First-principles data

According to PBE0-D3(BJ)/SMD//B3LYP-D4 with no outer waters, the reaction of [Pt(OH)₄(H₂O)₂] with C₂H₈N₂ in water to give [Pt(C₂H₈N₂)(OH)₄] and 2 H₂O (ligand, in any protonation state: ethylenediamine) (remark: not checked against measurements, and ωB97M-V/SMD's mean absolute error on binding constants is 9.3 log units) has a log K_eq at 25 °C of 30.8.
According to PBE0-D3(BJ)/SMD//B3LYP-D4 with 12 explicit outer waters, the aqueous equilibrium [Ge(OH)5]⁻ + C6H6O ⇌ [Ge(C6H5O)(OH)4]⁻ + H2O (ligand, in any protonation state: phenolate) (remark: not checked against measurements, and ωB97M-V/SMD's mean absolute error on binding constants is 2.5 log units) has a log K_eq at 25 °C of 0.5.
At the LC-ωPBE-D3(BJ)/SMD//B3LYP-D4 with no outer waters level, the reaction of [WO(OH)₃(H₂O)₂] with C₄H₆O₆ in water to give [WO(C₄H₄O₆)(OH)(H₂O)] and 3 H₂O (ligand, in any protonation state: L-tartrate) (remark: not checked against measurements, and ωB97M-V/SMD's mean absolute error on binding constants is 9.3 log units) shows a log K_eq at 25 °C of 6.8.
According to r2SCAN-D4/SMD//B3LYP-D4 with 12 explicit outer waters, the aqueous equilibrium [RuO(OH)4] + C3H4O4 ⇌ [RuO2(C3H3O4)(OH)(H2O)] + H2O (ligand, in any protonation state: malonate) (remark: not checked against measurements, and ωB97M-V/SMD's mean absolute error on binding constants is 2.5 log units; a structure keeps a stray imaginary mode) has a log K_eq at 25 °C of 3.1.
According to r2SCAN-D4/SMD//B3LYP-D4 with no outer waters, the aqueous equilibrium [WO(OH)3(H2O)2] + H3PO4 ⇌ [WO(H2PO4)(OH)2(H2O)2] + H2O (ligand, in any protonation state: phosphate) (remark: not checked against measurements, and ωB97M-V/SMD's mean absolute error on binding constants is 9.3 log units) has a log K_eq at 25 °C of 6.9.
According to ωB97M-V/SMD//B3LYP-D4 with no outer waters, the aqueous equilibrium [TeO(OH)5]⁻ + C4H6O6 ⇌ [Te(C4H3O6)(OH)4]⁻ + 2 H2O (ligand, in any protonation state: L-tartrate) (remark: not checked against measurements, and ωB97M-V/SMD's mean absolute error on binding constants is 9.3 log units) has a log K_eq at 25 °C of 8.7 and a Δ_rG⦵(25 °C) of -49.9 kJ mol⁻¹.
At the r2SCAN-D4/SMD//B3LYP-D4 with no outer waters level, the substitution step from [WO₂(C₂H₄NO₂)(OH)₂]⁻ to [WO₃(C₂H₄NO₂)(C₂H₅NO₂)]⁻ in water (C₂H₅NO₂ consumed, H₂O released) (ligand, in any protonation state: glycinate) (remark: not checked against measurements, and ωB97M-V/SMD's mean absolute error on binding constants is 9.3 log units) shows a log K_eq at 25 °C of -0.6.
At the PBE0-D3(BJ)/SMD//B3LYP-D4 with 12 explicit outer waters level, the conversion of [TaO(OH)₄(H₂O)]⁻ by C₂H₅NO₂ into [TaO(C₂H₄NO₂)(OH)₃]⁻ plus 2 H₂O in aqueous solution (ligand, in any protonation state: acetohydroxamate) (remark: not checked against measurements, and ωB97M-V/SMD's mean absolute error on binding constants is 2.5 log units) shows a log K_eq at 25 °C of 8.1.